* zinc-blende GaP (space group F-43m), Zn on Ga's site next to Zn on Ga's site, charge -1, spin 1/2, about C2v symmetry, nucleus: Ga with 4 P at 2.34 to 2.37 Å, 4.5 Å from the atom with the most spin, mean of 4 alike: HSE06 (remark: probably depends on the cell's size; the isotropic part lacks core polarization) isotropic ⁶⁹Ga hyperfine coupling a -19.3 MHz, axial ⁶⁹Ga hyperfine coupling b (A∥ = a + 2b) -0.52 MHz
* monoclinic gallia, substitutional rhodium impurity at the gallium site, charge +2, spin 1, on the Ga site with 6 O at a mean 2.00 Å, about Cs symmetry, nucleus: Ga with 4 O at 1.81 to 1.91 Å, 3.38 Å from the atom with the most spin, mean of 2 alike: r2SCAN on HSE06 geometries (remark: the isotropic part lacks core polarization; in a test radical the isotropic part was over 25% off the all-electron value) isotropic ⁶⁹Ga hyperfine coupling a -11.2 MHz, axial ⁶⁹Ga hyperfine coupling b (A∥ = a + 2b) 1.26 MHz
* hexagonal gallium(III) nitride, interstitial tungsten atom, charge +2, spin 1, about Cs symmetry, nucleus: Ga with 4 N at 1.90 to 2.00 Å, 2.84 Å from the atom with the most spin, mean of 2 alike: PBEsol on HSE06 geometries (remark: the isotropic part lacks core polarization) isotropic ⁶⁹Ga hyperfine coupling a 45.9 MHz, axial ⁶⁹Ga hyperfine coupling b (A∥ = a + 2b) 2.14 MHz
* zincblende gallium(III) arsenide (space group F-43m), complex of gallium on the arsenic site and a substitutional tellurium impurity at the arsenic site, charge 0, spin 1/2, about Cs symmetry, nucleus: Ga with 1 Ga at 2.39 Å, 2 As at 2.44 Å and 1 Te at 2.77 Å, 2.39 Å from the atom with the most spin: r2SCAN on HSE06 geometries (remark: the isotropic part lacks core polarization; in a test radical the isotropic part was over 25% off the all-electron value) isotropic ⁶⁹Ga hyperfine coupling a 216 MHz, axial ⁶⁹Ga hyperfine coupling b (A∥ = a + 2b) 13.5 MHz
* 4H-carborundum, complex of a substitutional gallium impurity at the silicon site and a substitutional magnesium impurity at the silicon site, 4H polytype, charge 0, spin 3/2, on the hexagonal site of Si and the quasi-cubic site of Si, about Cs symmetry, nucleus: Ga with 4 C at 1.99 Å, part of the defect, 1.99 Å from the atom with the most spin: r2SCAN on HSE06 geometries (remark: the isotropic part lacks core polarization; in a test radical the isotropic part was over 25% off the all-electron value) isotropic ⁶⁹Ga hyperfine coupling a -34.9 MHz, axial ⁶⁹Ga hyperfine coupling b (A∥ = a + 2b) 2.79 MHz
* alpha-aluminium oxide (space group R-3c), complex of a substitutional gallium impurity at the aluminum site and a substitutional germanium impurity at the aluminum site, charge 0, spin 1/2, about C3 symmetry, nucleus: Ga with 6 O at 1.90 to 2.05 Å, part of the defect, 2.79 Å from the atom with the most spin: r2SCAN on HSE06 geometries (remark: this charge is never the stable one; the isotropic part lacks core polarization; in a test radical the isotropic part was over 25% off the all-electron value) isotropic ⁶⁹Ga hyperfine coupling a -10.6 MHz, axial ⁶⁹Ga hyperfine coupling b (A∥ = a + 2b) 0.50 MHz
* hafnium zirconate (space group Pc), complex of a substitutional gallium impurity at the hafnium site and a substitutional nitrogen impurity at the oxygen site, polar orthorhombic phase, Hf and Zr in alternate (001) planes, charge -1, spin 1/2, on the O site with 2 Hf and 1 Zr at a mean 2.11 Å, about C1 symmetry, nucleus: Ga with 1 N at 1.95 Å and 5 O at 2.00 to 2.15 Å, part of the defect, 1.95 Å from the atom with the most spin: PBEsol on HSE06 geometries (remark: this charge is never the stable one; the isotropic part lacks core polarization) isotropic ⁶⁹Ga hyperfine coupling a -166 MHz, axial ⁶⁹Ga hyperfine coupling b (A∥ = a + 2b) 2.44 MHz